As + Mo system (two neutral atoms in free space), lowest state found, a positive value means Mo is the positive end of the dipole by scalar-relativistic r2SCAN → dipole moment (0.3 Å apart) -3.52 D, dipole moment (0.35 Å apart) 1.12 D, dipole moment (0.4 Å apart) 0.93 D, dipole moment (0.45 Å apart) -0.60 D, dipole moment (0.5 Å apart) -0.47 D, dipole moment (0.6 Å apart) -0.67 D
Al(acetylacetonato)(CH₃) on a (111)-oriented Rh substrate, acac: acetylacetonate by rev-vdW-DF2 → shortest bond from adsorbate Al to surface Rh 2.60 Å, shortest bond from adsorbate C to surface Rh 2.17 Å, shortest bond from adsorbate O to surface Rh 2.14 Å, Al-C bond length within the adsorbate 1.96 Å, longest C-C bond length within the adsorbate 1.51 Å, longest Al-O bond length within the adsorbate 1.86 Å
aqueous-phase conversion of [MoOF₄(OH)]⁻ to [MoOF₅]⁻ by HF with release of H₂O by LC-ωPBE-D3(BJ)/SMD//B3LYP-D4 with no outer waters (remark: not checked against measurements, and ωB97M-V/SMD's mean absolute error on binding constants is 8.1 log units) → log10 of the equilibrium constant at 25 °C 3.1
a-InZnO (In:Zn = 1:2), O atom (bonded to 1 In and 3 Zn; 3.03 Å from the defect) at an O vacancy (charge +2; the missing O was bonded to 1 In and 3 Zn; nearest metals Zn at 2.0 Å, Zn at 2.2 Å, In at 2.4 Å, Zn at 2.7 Å and Zn at 3.3 Å) by r²SCAN (remark: not checked against measurements; a learned potential made the glass; includes a lasting rearrangement of the glass; without the cell's charged background, about 0.2 eV higher per unit of positive charge; with the core hole its sign may differ) → initial-state O 1s binding-energy shift (relative to its element's mean in the defect-free film) 0.05 eV, initial-state O 1s binding-energy shift (relative to the same atom without the defect) 0.00 eV
wurtzite OZn (P6₃mc), As_{O} center, lowest-energy configuration for each charge state by HSE06 (remark: not checked against measurements) → lowest principal value of the elastic dipole (positive if it expands the crystal) (charge -1, Fermi level at the valence band top) 14.6 eV, middle principal value of the elastic dipole (positive if it expands the crystal) (charge -1, Fermi level at the valence band top) 14.6 eV, highest principal value of the elastic dipole (positive if it expands the crystal) (charge -1, Fermi level at the valence band top) 15.3 eV
an adlayer of NH on N/Ti-terminated TiN(100), 1.07 nm² cell by r2SCAN+rVV10//rev-vdW-DF2 (remark: not checked against measurements; the surface itself rearranges; may be far too high, as forms that rebuild the surface were set aside) → mean formation energy per adsorbate (7.5 per nm², against NH3(g) and H2(g)) 0.85 eV
gas-phase dissociative ionization e⁻ + InMe(iPr) → In(iPr)⁺ + CH3 + 2 e⁻ by PBE0-D3(BJ)//ωB97X-D3(BJ) (remark: not checked against measurements) → thermochemical threshold energy at 0 K 7.68 eV
gaseous SiHFI, name: fluoroiodosilyl radical by ωB97X-D3(BJ) → zero-point energy 0.314 eV
Pd2Si (P-62m), interstitial Si by RPBE + transition-state theory with r2SCAN vibrations (remark: the same calculation in r2SCAN missed its lab check on diffusion in compounds; the barrier is too low for transition-state theory; the vibrations may not be converged with the k-points; the crystal distorts easily, so it may depend on the cell; may be far off, as the crystal is nearly unstable) → log10 of the defect's own diffusion coefficient in cm²/s at 300 °C (along c) -3.6
wz-BeO, fully relaxed cell by r2SCAN+rVV10 → mean Born effective charge of Be (perpendicular to c) 1.81 e, mean Born effective charge of Be (along c) 1.86 e, mean Born effective charge of O (perpendicular to c) -1.81 e, mean Born effective charge of O (along c) -1.86 e
bare W(110) slab, C atom (bonded to 2 H and 2 C) of intact adsorbed EtCOOH, areal coverage of 0.88 per square nanometer by PBEsol ΔSCF on r2SCAN+rVV10 geometries (remark: its lab check passed, but had no case like this) → core-level C 1s binding energy (from the Fermi level, calibrated to one measured line) 285.03 eV
a single Co adatom on 4H-SiC(0001), with one H on each top Si atom by transition-state theory on rev-vdW-DF2 (remark: the same calculation in r2SCAN+rVV10 missed its lab check on barriers; the prefactor is assumed, and may be tenfold off) → rate per path of hopping in the easiest direction (25 °C) 55 s⁻¹, rate per path of hopping in the easiest direction (100 °C) 11000 s⁻¹, rate per path of hopping in the easiest direction (250 °C) 5.5e+06 s⁻¹, rate per path of hopping in the easiest direction (400 °C) 1.8e+08 s⁻¹
Cl adatom on clean rutile TiO₂(110), surface concentration 0.87E14 cm-2 by r2SCAN+rVV10 (remark: a self-trapped state could be lower; the gap nearly closes, so it's sensitive to the cell and method; a bond of the surface opens) → shortest bond from adsorbate Cl to surface Ti 2.21 Å
unmodified HfO₂(-111) in the monoclinic phase, ordered monolayer of the carboxylic acid C12H24O3 (R-COOH → RCOO* + H*, R = 11-hydroxyundecyl, H* on a surface anion), packing density 2.29 molecules/nm², 1 per supercell by BEEF-vdW on rev-vdW-DF2 geometries (remark: this kind of calculation missed its lab check; such changes were mostly too negative) → change in work function on coating (the step in the vacuum level, with no band bending) -1.97 eV
gaseous BMe3(NCMe), name: (acetonitrile)trimethylboron by B2GP-PLYP-D3(BJ)//ωB97X-D3(BJ) (remark: not checked against measurements) → vertical ionization energy 9.29 eV, adiabatic ionization energy 8.10 eV, adiabatic electron affinity 0.17 eV, anion vertical detachment energy 1.53 eV
amorphous InGaZnO4 of low density (4.75 g/cm³), Zn atom (bonded to 4 O at 1.98 to 2.10 Å), defect-free, quenched sample 7 by r²SCAN (remark: such values missed their lab check; a learned potential made the glass) → quadrupole coupling C_Q of ⁶⁷Zn 13.4 MHz, field-gradient asymmetry η 0.68